First-principles data

the reaction 3/2 Mo(s) + MoCl5(g) → 5/2 MoCl2(s) | r2SCAN+rVV10//rev-vdW-DF2 (remark: this method missed its lab check, putting depositions too far uphill) | ΔE_elec of reaction -3.41 eV | reaction free energy ΔG(T = 200 °C, p_i = 1 bar for each gas) -2.19 eV | reaction free energy ΔG(T = 300 °C, p_i = 1 bar for each gas) -1.95 eV | reaction free energy ΔG(T = 400 °C, p_i = 1 bar for each gas) -1.71 eV
the reaction CH3NC(CH3)O* → CH3NC(CH2)O* + H* on Ru(10-11) | r2SCAN+rVV10//rev-vdW-DF2 (remark: not checked against measurements) | surface reaction energy ΔE, each adsorbate in its own cell -0.32 eV
bare, unpassivated (100) TiN, intact adsorbed Si2H6, surface coverage 0.86 nm⁻² | r2SCAN on r2SCAN+rVV10 geometries | WF after adsorption 3.01 eV
amorphous MoO3 with 4.1 OH per nm² (a model of molybdenum's native oxide), reaction Ru(dmpd)2 → C14H21Ru* + H* (by C-H scission; Ru(dmpd)2 = bis(2,4-dimethylpentadienyl)ruthenium), 1.46 nm² cell | optB88-vdW//r2SCAN+rVV10 (remark: r2SCAN+rVV10 missed its lab check on barriers; a structure isn't fully relaxed; from a constrained structure, not a true saddle; includes a surface proton's move; its electronic state is in doubt; one patch of a glass that a learned potential made) | activation barrier relative to the adsorbed state 1.85 eV
isolated system of one neutral chromium atom and one neutral niobium atom, lowest state found, E_int/V_nn, with V_nn the nuclear repulsion energy | scalar-relativistic r2SCAN (remark: not checked against measurements) | interatomic screening function at 2 Å separation -0.000230
polar orthorhombic hafnia (Pca2_1), interstitial potassium atom (K(i)), ground-state configuration along the migration path | HSE06 (remark: a rival form or path lies close; not checked against measurements) | charge-state +1 relaxation volume, Fermi level pinned to the valence band edge 19.0 Å^3 | V_rel (q = +1, E_F = CBM) 20.4 Å^3
Al1 As4 In3 (P-43m), tin atom occupying an arsenic lattice site (Sn(As)), atomically ordered alloy | HSE06 | shortest Sn–Al bond length, q = +1 2.62 Å | tin displacement from the lattice site in the +1 charge state 0.12 Å | shortest Sn–Al bond length, q = -1 2.59 Å | tin displacement from the lattice site in the -1 charge state 0.04 Å
alpha-AlF3 (01-12) slab with one surplus AlF3 formula unit on the surface, reaction AlBr2* + F* → AlFBr2(g) at the added Al atom (originally bonded to 5 F), in-plane supercell area: 1.92 nm2 | r2SCAN+rVV10 (remark: not checked against measurements; a state may be metastable) | energy cost of releasing the etch product from the surface into the gas phase 3.11 eV
perovskite-phase SrTiO3 with 1 magnesium and 2 tantalum co-substituted for titanium in every 4 formula units, most stable configuration found, cell and ions fully relaxed, P-1 symmetry | r2SCAN+rVV10 (remark: not checked against measurements; its symmetry isn't settled) | O contribution to the valence band maximum 0.97 | normalised weight w_Ti at the conduction band edge 0.66 | normalised weight w_Ta at the conduction band edge 0.29
4H-SiC (P63mc), Cl on C's site next to a vacancy of Si, 4H polytype, charge 0, spin 1/2, on the hexagonal site of C and the quasi-cubic site of Si, about C1 symmetry | DD-PBE0 on HSE06 geometries | summed spin population Σρ(C) 0.94 electrons | summed spin population Σρ(Cl) 0.01 electrons | summed spin population Σρ(Si) 0.05 electrons
an isolated pair of neutral Be and Zr atoms, lowest electronic state found, spin-unrestricted | scalar-relativistic LDA (remark: unlike r2SCAN's) | net number of unpaired spins at a separation of 0.1 Å 2 | net number of unpaired spins at a separation of 0.2 Å 2 | net number of unpaired spins at a separation of 0.4 Å 0.00 | net number of unpaired spins at a separation of 1.8 Å 2
water-solvated [La(OH)3(H2O)4] complex, roughly pentagonal bipyramidal, singlet | ωB97M-V/SMD//B3LYP-D4 with no outer waters | HOMO energy level (E_HOMO) -10.027 eV | LUMO energy (may be a diffuse state) 0.470 eV | continuum solvation energy -219.2 kJ mol⁻¹ | μ 11.13 D
a free-standing (111) film of 5 cation layers cut from polar orthorhombic (Pca21) Hf0.5Zr0.5O2, polar axis c, Hf and Zr in alternate planes, with 4 × (O added as a peroxide) on each face per 45 Å² cell | r2SCAN+rVV10 (remark: not checked against measurements) | bulk energy of the parent phase with respect to monoclinic P21/c bulk 38.7 meV per cation | vacuum level (VL) offset of the +P face with respect to the −P face -1.11 eV | ΔIP vs. bare film (bulk VBM reference, mean of both surfaces) 0.71 eV
trimolybdenum silicide (Pm-3n), interstitial oxygen atom (O(i)) | r2SCAN + defect scattering theory (remark: not checked against measurements) | dρ_0/dc (c → 0) 13.8 μΩ cm per at.%
SeEt2 adsorbed on bare Cu(111), molecular adsorption, coverage 1.14 nm⁻² | vdW-DF2 | min. d(Se–Cu), adsorbate Se to surface Cu 2.68 Å
InGaZnO4 quenched into the amorphous state at 3 K ps⁻¹, O atom (bonded to 1 In, 2 Ga and 1 Zn; 2.49 Å from the defect) at an O vacancy holding one H (charge -1; as H on metal; the missing O was bonded to 3 Ga; nearest metals Ga at 1.9 Å, Ga at 2.4 Å, Ga at 2.5 Å, Ga at 2.7 Å and Zn at 3.4 Å) | r2SCAN (remark: such values missed their lab check; a learned potential made the glass; it may ionize in a larger cell; metals trap two of the electrons, and in HSE06 such forms are almost never as stable as charge +1) | electric quadrupole coupling constant C_Q of the O-17 nucleus 3.51 MHz | electric-field-gradient (EFG) asymmetry η 0.53
gaseous FeCpH(CO), name: carbonyl(cyclopentadienyl)hydridoiron | ωB97M-V//ωB97X-D3(BJ) | Fe(3d) character of the hole left by vertical ionisation 83 % | C(2p) character of the hole left by vertical ionisation 11 % | O(2p) character of the hole left by vertical ionisation 5 % | rms radius of the orbital vacated by ionization without geometry relaxation 1.2 Å
amorphous Ga2O3, nearest metal to an H on metal at an O vacancy holding one H (charge -1; with two electrons trapped on metals) | HSE06 ΔSCF on r2SCAN geometries (remark: not checked against measurements; a learned potential made the glass; without the cell's charged background, about 0.2 eV higher per unit of positive charge; some sites include a lasting rearrangement of the glass; most sites are probably less stable than at charge +1) | Ga 2p BE shift vs. the defect-free film's Ga mean (average of 10 Ga sites) -0.10 eV | lowest shift in Ga 2p core-electron binding energy (ΔCEBE) among 10 gallium sites, measured from the gallium mean in the defect-free film -0.57 eV | Ga 2p core-level shift (CLS) from the mean Ga 2p BE of the defect-free film, maximum across the 10 sites that are Ga 0.43 eV | ΔE_B(Ga 2p) averaged over the 3 sites with a first coordination shell of 3 O and 1 H, measured from the mean Ga value in the film without defects -0.11 eV | ΔE_B(Ga 2p) averaged over the 7 sites with a first coordination shell of 4 O and 1 H, measured from the mean Ga value in the film without defects -0.10 eV
C (Fd-3m), Ge on C's site next to a vacancy of C, in its lowest form at each charge | HSE06 | charge-state -1 relaxation volume, Fermi level pinned to the valence band edge 5.4 Å^3 | V_rel (q = -1, E_F = CBM) 4.5 Å^3 | min. slope of formation energy vs. (001) biaxial tensile strain across orientational variants of the defect, q = -1, E_F = VBM -314 meV/% | (dE_f/dε_∥)_max over orientations, (001) biaxial strain, tension positive, q = -1, E_F = E_VBM -259 meV/% | rate of change of the formation energy with uniaxial-stress tensile strain along [110], q = -1, Fermi energy at the valence band edge, lowest value over orientations -328 meV/% | strain coefficient of the formation energy (tension positive) for uniaxial loading along [110] with free lateral relaxation, most positive over orientations, charge -1, Fermi level at E_V 18 meV/%
bare W(110), reaction [C2H5O]* + Mo(NtBu)2(NMe2)2 → NMe2* + [C2H5O]Mo(NtBu)2(NMe2) (Mo(NtBu)2(NMe2)2 = bis(tert-butylimido)bis(dimethylamido)molybdenum) at a full inhibitor layer of ethanol (bound by EtOH → C2H5O* + ½ H2; 6.7 per nm²), 1.48 nm² cell | rev-vdW-DF2//r2SCAN+rVV10 (remark: not checked against measurements; the separated products may be too high) | net reaction energy with reactants and products at infinite separation 0.98 eV
gaseous Mo(OH)2Br2 | ωB97X-D3(BJ) | molecular dipole moment 1.82 D
aqueous-phase Si–Cl hydrolysis of SiCl2(OH)-Cl by H2O, associative pathway in pure water, 3 extra explicit H2O | DLPNO-CCSD(T)/CBS//B3LYP-D4 plus ωB97M-V/SMD solvation (remark: this method missed its lab check; the change with temperature is unreliable) | log10 of the Eyring rate constant per bond (s⁻¹) in pure water at 80 °C 5.8 | log10 of the Eyring rate constant per bond (s⁻¹) in pure water at 160 °C 5.8
HfO2 (Pca2₁) doped with Ce at 6.25% of the cation sublattice, coherently strained (111) film, -2% biaxial, disorder represented by one Hf30Ce2O64 quasirandom cell, single ferroelectric domain, 1-axis long, 3-axis parallel to the fluorite-referenced polarization | PBEsol (remark: not checked against measurements) | elastic stiffness C11 419 GPa | elastic stiffness C22 406 GPa | elastic stiffness C33 390 GPa | elastic stiffness C23 145 GPa | elastic stiffness C13 142 GPa | elastic stiffness C12 178 GPa
zircon (ZrSiO4), oxygen–zirconium divacancy (Va(O)–Va(Zr)), minimum-energy configuration at every charge state | DD-r2SCAN (remark: not checked against measurements) | algebraically smallest eigenvalue of P_ij, the elastic dipole tensor, in the -2 charge state with E_F at the valence-band edge (positive if the crystal expands) 7.6 eV | intermediate principal value of the force dipole tensor (elastic dipole, positive for dilation of the crystal) in the -2 charge state, E_F at the valence band top 10.9 eV | elastic dipole tensor, max. principal value (q = -2, E_F at VBM, > 0 for expansion) 25.3 eV